Simulation summary

crystal  space group  case  method  remark  result  measured
C14H8AuSb6O2  P-1  at p = 3 GPa  HSE06+D3(BJ)  -  calculated energy band gap 0.00 eV  -
RbLiSnF6  P312  -  MS2  doubtful: it includes the strain energy of another functional's geometry  E_f -2.70 eV/atom  -
rutile-type tantalum dioxide  -  +1.5% uniaxial strain parallel to [100]  r2SCAN meta-GGA  -  unit-cell parameter c 2.847 angstrom; density 9.996 g/cm³; average nearest-neighbor distance ⟨d_NN⟩ 2.006 angstrom; shortest O nearest-neighbour distance 2.006 angstrom; distance from O to its farthest first-shell neighbor 2.083 angstrom; average transverse strain -0.617 %  unstrained TaO2 (tetragonal, P42/mnm): a = 4.709, c = 3.065 Å, density 10 g/cm³ (298 K)
FeVSb2O8F2  P-1  same cell size and shape as FeVP2O8F2  HSE06 hybrid DFT  -  magnetization M 0.21 Bohr magnetons per atom  -
NpAu2Ge2  I4/mmm  +0.75% uniaxial strain parallel to [100]  PBEsol+SOC  not the ground state  D(E) averaged from about 0.2 eV below to about 0.2 eV above E_F 1.538 states/eV per atom; maximum site-projected spin moment 3.505 Bohr magnetons; maximum on-site orbital magnetic moment (absolute value) 3.844 Bohr magnetons  -
cadmium selenide (CdSe)  R-3m  -  rev-vdW-DF2  doubtful: the gap is so narrow that the bands may be inverted  direction-averaged hole mass m_h (harmonic mean) 0.178 m_0  CdSe (P63mc): hole mass 0.6 m_e
LaYSi2O7  C2/c  C2 order with 33% unlike pairs  HSE06+BSE  -  RI at 589 nm (incl. excitons) 1.817  -
ZrV2SeS5  Cm  -  rev-vdW-DF2  -  D(E) averaged from about 0.2 eV below to about 0.2 eV above E_F 0.521 states/eV per atom; spin polarization around the Fermi energy 62.53 %; maximum site-projected spin moment 0.976 Bohr magnetons  -
V5WRu4  P4/mmm  -  PET-OMat-S (machine-learned potential)  -  E_f -0.22 eV/atom  -
FeCo3Al2  P4/mmm  -  r2SCAN meta-GGA  -  calculated energy band gap 0.00 eV  -
SrPb5Te6  C2/m  (001) biaxial strain, ε = +1.5%  DFT (PBEsol)  -  calculated energy band gap 0.93 eV  -
La8W2Te4SeS  C2/m  same cell size and shape as La8Sb2Te4SeS  r2SCAN+SOC  -  D(E) averaged from about 0.4 eV below to about 0.4 eV above E_F 0.745 states/eV per atom  -
RuRh  Pmma  -  BLYP  -  D(E) averaged from about 0.2 eV below to about 0.2 eV above E_F 1.161 states/eV per atom; mean Fermi speed 3.963 10⁵ m/s  -
Ba2Cu4Sn3Bi  P-4m2  on the lattice of Ba2Pd4Sn3Bi  DFT-LDA  -  D(E) averaged from about 0.2 eV below to about 0.2 eV above E_F 0.470 states/eV per atom  -
MgCd2Zn2O5  C222  -  r2SCAN meta-GGA  -  R at 589 nm 12.81 %; index of refraction at 589 nm 2.033; imaginary part of the refractive index at 589 nm 0.356; index of refraction at 193 nm 1.930; imaginary part of the refractive index at 193 nm 0.472  -
Mo5Ru3Ni2  Cm  at p = 5 GPa  r2SCAN meta-GGA  -  distance from Ni to its farthest first-shell neighbor 2.921 angstrom; relative volume change -1.760 %  -
Hf2GeSiO8  P-4m2  (001) biaxial strain, ε_∥ = +1.5%, ε_⊥ = 0  mBJ  -  conduction-band effective mass 0.70 m_0  -
PbZnSe2  Pmc2_1  -  DFT (PBEsol)  -  min. optical phonon freq. at Γ (imag. as negative) 21.18 cm⁻¹; onset of the high-absorption region (α ≥ 10/μm) 2.163 eV; R at 589 nm 34.97 %; index of refraction at 589 nm 3.853; imaginary part of the refractive index at 589 nm 0.382; index of refraction at 193 nm 1.482  -
NaAs3O4Br2  Amm2  -  DFT (PBEsol)  -  min. optical phonon freq. at Γ (imag. as negative) -126.7 cm⁻¹; average electronic part of the relative permittivity 6.766; mean long-wavelength refractive index 2.601  -
Zr4S2Se5Te  P3m1  (0001) biaxial strain, ε = +1.5%  r2SCAN+D3(BJ)  -  a-axis lattice constant 3.833 angstrom; unit-cell parameter c 24.52 angstrom; density 5.064 g/cm³; average nearest-neighbor distance ⟨d_NN⟩ 2.676 angstrom; shortest Se nearest-neighbour distance 2.669 angstrom; distance from Se to its farthest first-shell neighbor 2.717 angstrom  -
HfZr2S4Se2  P-3m1  -  MACE-MPA-0+D3(BJ) (machine-learned potential)  -  Hill shear modulus 22.91 GPa; Hill Young's modulus E_H 58.79 GPa; c11 138.2 GPa; c12 28.58 GPa; c13 14.41 GPa; c33 56.41 GPa  -
Au5Ni4  C2/m  non-spin-polarized  DFT (PBEsol)  -  calculated energy band gap 0.00 eV  -
Fe4CoSn2  R-3m  at p = 6 GPa  r2SCAN meta-GGA  -  magnetization M 1.64 Bohr magnetons per atom  -
hexabromodisilane (SiBr3)  R-3  same cell size and shape as SiI3  PBEsol+D3  doubtful  direction-averaged hole mass m_h (harmonic mean) 2.347 m_0  -
ordered Ga0.75Al0.25N  Cm  -  r2SCAN meta-GGA  -  direction-averaged hole mass m_h (harmonic mean) 0.517 m_0  -
OCl2  I4_1/amd  -  HSE06+D3  -  volume per atom 25.4 Å³ per atom  -
MgCd2Te3  Imm2  -  PET-MAD-S 1.6 (machine-learned potential)  -  Hill shear modulus 11.26 GPa; Hill Young's modulus E_H 30.67 GPa; isotropic Poisson ratio (VRH) 0.362; v_L (polycrystal) 3.214 km s⁻¹; polycrystalline transverse sound velocity 1.493 km s⁻¹; Θ_D (elastic) 153.6 K  -
TlSe-type In0.5Ga0.5Se  -  at p = 2 GPa  r2SCAN+D3(BJ)  -  volume per atom 23.9 Å³ per atom  -
Hf3Mn2Pd  P4/mmm  -  SevenNet-0 (machine-learned potential)  -  c44 31.25 GPa; isotropic Poisson ratio (VRH) 0.394; v_L (polycrystal) 4.054 km s⁻¹; polycrystalline transverse sound velocity 1.695 km s⁻¹; Θ_D (elastic) 223.9 K  -
KMn2F7  Cmmm  -  HSE06 hybrid DFT  doubtful  calculated energy band gap 2.59 eV  -
PtTaNbTe6  Cm  (001) biaxial strain, ε_∥ = +3%, ε_⊥ = 0  vdW-DF-C09  -  D(E) averaged from about 0.2 eV below to about 0.2 eV above E_F 0.285 states/eV per atom  -
Mg2Lu2Pt3  R-3m  on the lattice of Mg2Sc2Pt3  DFT (PBEsol)  -  D(E) averaged from about 0.2 eV below to about 0.2 eV above E_F 0.441 states/eV per atom  -